Simulation summary

| Formula | Space group | System | Method | Remark | Surface energy [J m⁻²] |
|---|---|---|---|---|---|
| InGa3AlP5 | Cm, no. 8 | (010) face, 5.9 Å thick layer | HSE12 | doubtful: it includes the strain energy of another functional's geometry | 0.90 |